DFT results

formula  system  method  remark  result
atomic O adsorbed on bare CoSi2(111), ending in a Si-Co-Si trilayer  adsorbate density 0.91 nm^-2  r2SCAN+rVV10  a bond of the surface opens  minimum O-Si distance between adsorbate O and surface Si 1.71 Å
CH₃OH on Si-terminated tetragonal MoSi₂(112)  -  rev-vdW-DF2  -  nearest surface Si distance from adsorbate O 2.01 Å; d_C–H of the adsorbed species 1.10 Å; d_C–O of the adsorbed species 1.46 Å; d_O–H of the adsorbed species 0.98 Å
SiHOC(CH3)(CHC(CH3)(O)) adsorbed on Si-terminated PtSi(011) (axes b < a < c)  -  rev-vdW-DF2  -  nearest surface Si distance from adsorbate O 1.69 Å; nearest surface Si distance from adsorbate C 2.00 Å; shortest bond between an Si atom of the adsorbate and an Si atom of the surface 2.35 Å; nearest surface Pt distance from adsorbate Si 2.39 Å; longest carbon-carbon bond length in the adsorbate 1.52 Å; longest C–O bond in the adsorbed species 1.43 Å
SiO adsorbed on Co/Si-terminated CoSi(100)  -  rev-vdW-DF2  -  nearest surface Si distance from adsorbate O 1.75 Å; nearest surface Co distance from adsorbate Si 2.21 Å; shortest bond between an Si atom of the adsorbate and an Si atom of the surface 2.62 Å; d_O–Si of the adsorbed species 1.68 Å
acetone adsorbed on bare NiSi(010), in the setting Pnma, whose b is the shortest axis  coverage 0.89 per nm², intact  vdW-DF2  the thin slab distorts; the surface is metastable, as it has a lower form  minimum O-Si distance between adsorbate O and surface Si 1.68 Å
atomic O adsorbed on Si0.5Ge0.5(100)-(2×1), with one Cl on each dimer atom  adsorbate density 0.82 nm^-2  r2SCAN+rVV10  one random arrangement of the alloy; a bond of the surface opens  minimum O-Si distance between adsorbate O and surface Si 1.63 Å
MeOH adsorbed on bare β-Si3N4(0001)  coverage 0.67 per nm², reacted: split into CH3O (on Si) and H (on N), 1 O-H bond opened  r2SCAN+rVV10  the surface is metastable, as it has a lower form  minimum O-Si distance between adsorbate O and surface Si 1.60 Å; minimum H-N distance between adsorbate H and surface N 1.01 Å
CO₂ on Si-terminated RhSi(011) (MnP prototype, axes b < a < c)  -  rev-vdW-DF2  -  nearest surface Si distance from adsorbate O 1.74 Å; nearest surface Rh distance from adsorbate C 2.10 Å; nearest surface Si distance from adsorbate C 2.41 Å; longest O–C bond in the adsorbed species 1.36 Å
surface-bound CH₃O on silicon-terminated NiSi₂(111)  -  rev-vdW-DF2  -  nearest surface Si distance from adsorbate O 1.65 Å; d_C–H of the adsorbed species 1.10 Å; d_C–O of the adsorbed species 1.43 Å
surface-bound OH on silicon-terminated NbSi₂(101̄2)  -  rev-vdW-DF2  -  nearest surface Si distance from adsorbate O 1.75 Å; nearest surface Nb distance from adsorbate O 2.30 Å; d_O–H of the adsorbed species 0.98 Å
atomic O adsorbed on amorphous SiO2 with 2.1 OSiMe3 and 2.1 OH per nm²  adsorbate density 0.69 nm^-2  r2SCAN+rVV10  distant slab atoms move, so it may depend on the cell's size; one small patch, and a learned potential made the glass; the surface is metastable, as it has a lower form; at best metastable, as a reacted form is lower in r2SCAN+rVV10; a bond of the surface opens  minimum O-Si distance between adsorbate O and surface Si 1.68 Å; minimum O–O bond length, adsorbate to surface 1.48 Å
atomic O adsorbate on the Si termination of IrSi(011) (b < a < c)  -  rev-vdW-DF2  -  nearest surface Si distance from adsorbate O 1.61 Å; nearest surface Ir distance from adsorbate O 2.27 Å